Computed values

Within Stillinger-Weber (force field), a sheet of ordered Mo0.25W0.75S2 (remark: doubtful: the cell and its end members may not have kept one structure) is found to have a mixing energy relative to isostructural MoS2 and WS2 sheets of 0.052 meV/atom.